r²SCAN gives monoclinic strontium orthosilicate (Sr2SiO4) (P21/m, No. 11) a bandgap pressure coefficient αP of 107 meV/GPa, a theoretical volume deformation potential of the band gap aV of -6.80 eV, a theoretical V(∂Eg^dir/∂V) of -7.16 eV and a bulk modulus B of 63.8 GPa. r²SCAN predicts that monoclinic Ca2InVO6 (P21/c, No. 14) has a bandgap pressure coefficient αP of 11.2 meV/GPa, a theoretical volume deformation potential of the band gap aV of -1.89 eV, a theoretical V(∂Eg^dir/∂V) of -1.31 eV and a bulk modulus B of 169 GPa. r²SCAN gives germanium (Ge) a bandgap pressure coefficient αP of 135 meV/GPa, a theoretical volume deformation potential of the band gap aV of -9.72 eV, a theoretical V(∂Eg^dir/∂V) of -9.72 eV and a bulk modulus B of 71.8 GPa. Experimentally, it has a pressure slope of the gap of 50 meV/GPa (indirect) and a bulk modulus of 77.2 GPa (diamond, 298 K). r²SCAN+rVV10 predicts that monoclinic NaC6O2Br4 (P21/c, No. 14) has a bandgap pressure coefficient αP of -44.6 meV/GPa, a theoretical volume deformation potential of the band gap aV of 0.72 eV, a theoretical V(∂Eg^dir/∂V) of 0.73 eV, a logarithmic volume derivative of the magnetic moment of 0.95 and a bulk modulus B of 16.1 GPa. r²SCAN predicts that monoclinic LaCuSe2 (P21/c, No. 14) has a bandgap pressure coefficient αP of -1.4 meV/GPa, a theoretical volume deformation potential of the band gap aV of 0.09 eV, a theoretical V(∂Eg^dir/∂V) of 0.09 eV and a bulk modulus B of 62.3 GPa. r²SCAN+U predicts that kalsilite-type KFeSiO4 has a bandgap pressure coefficient αP of -1.1 meV/GPa, a theoretical volume deformation potential of the band gap aV of 0.06 eV, a theoretical V(∂Eg^dir/∂V) of 0.09 eV, a logarithmic volume derivative of the magnetic moment of 0.01 and a bulk modulus B of 53.0 GPa. r²SCAN gives monoclinic copper(I) hexafluoroarsenate (CuAsF6) (C2/m, No. 12) a bandgap pressure coefficient αP of 12.8 meV/GPa, a theoretical volume deformation potential of the band gap aV of -0.28 eV, a theoretical V(∂Eg^dir/∂V) of -0.35 eV and a bulk modulus B of 21.5 GPa. r²SCAN gives tetragonal Cu2ZnTiS4 (I-42m, No. 121) a bandgap pressure coefficient αP of 13.9 meV/GPa, a theoretical volume deformation potential of the band gap aV of -1.17 eV, a theoretical V(∂Eg^dir/∂V) of -1.46 eV and a bulk modulus B of 84.3 GPa. r²SCAN+U predicts that monoclinic SrNi2(PO4)2·2H2O (C2/m, No. 12) has a bandgap pressure coefficient αP of 27.9 meV/GPa, a theoretical volume deformation potential of the band gap aV of -3.02 eV, a theoretical V(∂Eg^dir/∂V) of -3.02 eV, a logarithmic volume derivative of the magnetic moment of -0.01 and a bulk modulus B of 108 GPa. r²SCAN predicts that 6H-rubidium magnesium hydride has a bandgap pressure coefficient αP of 110 meV/GPa, a theoretical volume deformation potential of the band gap aV of -3.51 eV, a theoretical V(∂Eg^dir/∂V) of -4.02 eV and a bulk modulus B of 32.0 GPa. r²SCAN+rVV10 predicts that rhombohedral RbCeSe2 (R-3m, No. 166) has a bandgap pressure coefficient αP of -13.3 meV/GPa, a theoretical volume deformation potential of the band gap aV of 0.49 eV, a theoretical V(∂Eg^dir/∂V) of 0.49 eV, a logarithmic volume derivative of the magnetic moment of 0.09 and a bulk modulus B of 36.8 GPa. r²SCAN gives tetragonal Li6MoN4 (P42/nmc, No. 137) a bandgap pressure coefficient αP of 25.5 meV/GPa, a theoretical volume deformation potential of the band gap aV of -2.26 eV, a theoretical V(∂Eg^dir/∂V) of -2.21 eV and a bulk modulus B of 88.8 GPa. r²SCAN gives tetragonal ordered CuGa0.5Al0.5S2 (I-4, No. 82) a bandgap pressure coefficient αP of 64.3 meV/GPa, a theoretical volume deformation potential of the band gap aV of -5.60 eV, a theoretical V(∂Eg^dir/∂V) of -5.60 eV and a bulk modulus B of 87.2 GPa. r²SCAN gives Gd2CF2 (P-3m1) a bandgap pressure coefficient αP of -4.3 meV/GPa, a theoretical volume deformation potential of the band gap aV of 0.51 eV, a theoretical V(∂Eg^dir/∂V) of 0.25 eV, a logarithmic volume derivative of the magnetic moment of 0.02 and a bulk modulus B of 119 GPa. r²SCAN+rVV10 predicts that C14H21NO4 (P-1) has a bandgap pressure coefficient αP of -43.0 meV/GPa, a theoretical volume deformation potential of the band gap aV of 0.49 eV, a theoretical V(∂Eg^dir/∂V) of 0.44 eV and a bulk modulus B of 11.4 GPa. r²SCAN+U gives triclinic MgCr2O2(PO4)2 (P-1, No. 2) a bandgap pressure coefficient αP of 8.5 meV/GPa, a theoretical volume deformation potential of the band gap aV of -1.01 eV, a theoretical V(∂Eg^dir/∂V) of -0.33 eV, a logarithmic volume derivative of the magnetic moment of 0.67 and a bulk modulus B of 119 GPa. r²SCAN predicts that triclinic MoSb2O6 (P-1, No. 2) has a bandgap pressure coefficient αP of -88.2 meV/GPa, a theoretical volume deformation potential of the band gap aV of 4.14 eV, a theoretical V(∂Eg^dir/∂V) of 4.15 eV and a bulk modulus B of 46.9 GPa. r²SCAN predicts that ZnP2S6 (C2/c) has a bandgap pressure coefficient αP of -26.0 meV/GPa, a theoretical volume deformation potential of the band gap aV of 0.73 eV, a theoretical V(∂Eg^dir/∂V) of 0.73 eV and a bulk modulus B of 28.1 GPa. r²SCAN predicts that monoclinic BaWO3(SeO3) (P21/c, No. 14) has a bandgap pressure coefficient αP of -16.5 meV/GPa, a theoretical volume deformation potential of the band gap aV of 0.95 eV, a theoretical V(∂Eg^dir/∂V) of -0.08 eV and a bulk modulus B of 57.6 GPa. r²SCAN+rVV10 gives orthorhombic KSn3As3 (Pnma, No. 62) a bandgap pressure coefficient αP of -169 meV/GPa, a theoretical volume deformation potential of the band gap aV of 3.49 eV, a theoretical V(∂Eg^dir/∂V) of 2.42 eV and a bulk modulus B of 20.7 GPa. r²SCAN+rVV10 predicts that monoclinic C2H6Ag2N12 (C2/c, No. 15) has a bandgap pressure coefficient αP of -80.3 meV/GPa, a theoretical volume deformation potential of the band gap aV of 1.93 eV, a theoretical V(∂Eg^dir/∂V) of 0.58 eV and a bulk modulus B of 24.0 GPa. r²SCAN predicts that monoclinic CoHC5O4 (C2/m, No. 12) has a bandgap pressure coefficient αP of -74.8 meV/GPa, a theoretical volume deformation potential of the band gap aV of 4.09 eV, a theoretical V(∂Eg^dir/∂V) of 4.09 eV, a logarithmic volume derivative of the magnetic moment of -0.02 and a bulk modulus B of 54.7 GPa. r²SCAN+rVV10 gives rhombohedral ordered Hg0.5Zn0.5Se (R3m, No. 160) a bandgap pressure coefficient αP of 33.7 meV/GPa, a theoretical volume deformation potential of the band gap aV of -1.97 eV, a theoretical V(∂Eg^dir/∂V) of -1.97 eV and a bulk modulus B of 58.5 GPa. r²SCAN+U gives tetragonal Sr4ScV3O12 (I4/mmm, No. 139) a bandgap pressure coefficient αP of -16.4 meV/GPa, a theoretical volume deformation potential of the band gap aV of 2.90 eV, a logarithmic volume derivative of the magnetic moment of 0.31 and a bulk modulus B of 177 GPa.